ωB97M-V//ωB97X-D3(BJ) predicts that gaseous RuClBr2⁺ (cation of: dibromochlororuthenium) (remark: a ground state's spin is unsure) has a multiplicity of the electronic ground state of 3.

ωB97M-V//ωB97X-D3(BJ) predicts that gaseous ZrCp(NMe2) (name: (cyclopentadienyl)(dimethylamido)zirconium) has a multiplicity of the electronic ground state of 3.

ωB97M-V//PBE0-D3(BJ) predicts that gaseous NiCp2 has a ground-state spin multiplicity (2S+1) of 3.

ωB97M-V//ωB97X-D3(BJ) predicts that gaseous W(OMe)⁺ (cation of: methoxotungsten) has a multiplicity of the electronic ground state of 5.

ωB97M-V//PBE0-D3(BJ) gives gaseous Ti(OH) (remark: a ground state's spin is unsure) a ground-state spin multiplicity (2S+1) of 4.

ωB97M-V//ωB97X-D3(BJ) predicts that gaseous GeH(vinyl) (name: hydrido(vinyl)germanium) has a multiplicity of the electronic ground state of 1.

ωB97M-V//ωB97X-D3(BJ) predicts that gaseous TiCp(OH)⁺ (cation of: (cyclopentadienyl)(hydroxo)titanium) has a multiplicity of the electronic ground state of 2.

ωB97M-V//PBE0-D3(BJ) gives gaseous Cu(NMe2) a ground-state spin multiplicity (2S+1) of 1.

ωB97M-V//ωB97X-D3(BJ) predicts that gaseous GaCpMe⁺ (cation of: (cyclopentadienyl)(methyl)gallium) has a multiplicity of the electronic ground state of 1.

ωB97M-V//ωB97X-D3(BJ) predicts that gaseous MnMe⁺ (cation of: methylmanganese) has a multiplicity of the electronic ground state of 6.

ωB97M-V//PBE0-D3(BJ) predicts that gaseous CoI3 (remark: spin-contaminated; a ground state's spin is unsure; the program warned about an electronic state) has a ground-state spin multiplicity (2S+1) of 3.

ωB97M-V//ωB97X-D3(BJ) predicts that gaseous HfMe⁻ (anion of: methylhafnium) (remark: more diffuse functions might bind the anion more; the ion is at best metastable) has a multiplicity of the electronic ground state of 3.